Calculated properties

crystal	case	theory	remark	result
the gas-phase reaction Mo(O)HBr2 → MoOBr + HBr	-	PBE0-D3(BJ)	not checked against measurements	reaction enthalpy at 298 K 251.7 kJ mol⁻¹; reaction entropy at a temperature of 298 K and a pressure of 1 bar 148 J/(mol K)
gas-phase reaction Sc(Me-amd)Cp2 → Sc(CH3NC(CH2)NCH3)Cp + CpH	Me-amd: N,N'-dimethylacetamidinate	ωB97M-V//PBE0-D3(BJ)	not checked against measurements	reaction enthalpy at 298 K 304.5 kJ mol⁻¹
gas-phase reaction ZrCl3(OEt) → ZrHCl3 + MeCHO	-	ωB97M(2)//PBE0-D3(BJ)	not checked against measurements	reaction enthalpy at 298 K 274.3 kJ mol⁻¹
gas-phase ligand-exchange reaction CuI + Zn(C2H5)2 → Cu(C2H5) + Zn(C2H5)I	-	ωB97M-V//ωB97X-D3(BJ)	not checked against measurements	enthalpy of reaction at 298 K 9.4 kJ mol⁻¹; ΔG_rxn (100 °C, 1 bar) 6.6 kJ mol⁻¹; ΔG_rxn (200 °C, 1 bar) 5.6 kJ mol⁻¹; ΔG_rxn (300 °C, 1 bar) 4.7 kJ mol⁻¹; ΔG_rxn (400 °C, 1 bar) 3.7 kJ mol⁻¹